DFT results

orthorhombic Sc4RhTe (scandium rhodium telluride) (space group Pnma, no. 62) was studied in r2SCAN meta-GGA, where its mean atomic volume equals 21.6 A^3/atom.
Within r2SCAN meta-GGA, orthorhombic Sr2BiO4 (strontium bismuth oxide) (space group Pbam, no. 55) is found to have a DOS at the Fermi level of 0.29 per eV per atom.
Within r2SCAN+U, tetragonal CsTiF4 (cesium titanium fluoride) (space group P4/nmm, no. 129) is found to have a dE_g/dP of -5.2 meV/GPa, a calculated band gap volume deformation potential of 0.23 eV, a calculated change in the smallest direct energy gap per unit volumetric strain of 0.23 eV, a fractional change in magnetic moment per fractional change in volume of 0.06 and a B of 43.5 GPa.
LaCrO4 (space group P21/c) was studied in r2SCAN+U, where its Pugh's ratio B/G equals 2.44, its longitudinal wave velocity equals 5.65 km/s, its sound velocity v_T (shear mode) equals 2.91 km/s, its average speed of sound equals 3.26 km/s, its Debye temp. equals 405 K and its minimal lattice thermal conductivity (k_min) equals 1.1 W/(m·K).
orthorhombic NaPbIF2 (space group Cmcm, no. 63) was studied in r2SCAN shifted to the HSE06 gap, where its index of refraction along a at a wavelength of 589 nm equals 2.11, its refractive index n along [010] at λ = 589 nm equals 1.99 and its n (E ∥ c, λ = 589 nm) equals 2.08.
orthorhombic ScZr3Ni2 intermetallic (space group Pmc21, no. 26) was studied in r2SCAN meta-GGA, where its Drude plasma frequency equals 2.41 eV, its root mean square (RMS) electron velocity on the Fermi surface equals 2.39 ×10⁵ m/s, its figure of merit ρ_0λ equals 21.7 ×10⁻¹⁶ Ω m², its lowest Drude plasma frequency equals 1.94 eV, its maximum plasma energy ħω_p equals 3.06 eV and its ρλ along the most favorable axis equals 14.6 ×10⁻¹⁶ Ω m².
triclinic K6Pb2O5 (potassium lead oxide) (space group P-1, no. 2) was studied in r2SCAN meta-GGA, where its B_0 equals 26 GPa.
orthorhombic InGa2Al intermetallic (space group Pmmm, no. 47) was studied in r2SCAN meta-GGA, where its small-sphere absorption in water over the 400–700 nm range equals 3.6 μm²/μm³ and its small-sphere absorption in water over the 700–1350 nm range equals 0.88 μm²/μm³.
Within r2SCAN meta-GGA, tetragonal Zr2Ru5B2Sb (space group P4/mbm, no. 127) is found to have an absorptive part of the interband relative permittivity at 3 eV of 23 and an absorptive part of the interband relative permittivity at 5 eV of 15.
Sc2PdZn (space group P4/mmm) was studied in r2SCAN meta-GGA, where its elastic tensor component C11 equals 163 GPa, its elastic tensor component C12 equals 56.7 GPa, its elastic tensor component C13 equals 80.4 GPa, its elastic tensor component C33 equals 145 GPa, its elastic tensor component C44 equals 59.7 GPa and its elastic tensor component C66 equals 30.4 GPa.
orthorhombic cesium difluorophosphate (CsPO2F2) (space group Pnma, no. 62) was studied in r2SCAN meta-GGA, where its Bader partial charge averaged over Cs sites equals 0.93 e, its Bader partial charge averaged over P sites equals 3.87 e, its Bader partial charge averaged over O sites equals -1.55 e and its Bader partial charge averaged over F sites equals -0.85 e.
Within r2SCAN+rVV10, rhombohedral LiSrTeI (space group R-3m, no. 166) is found to have a calculated minimum direct band gap with spin-orbit coupling of 3.53 eV.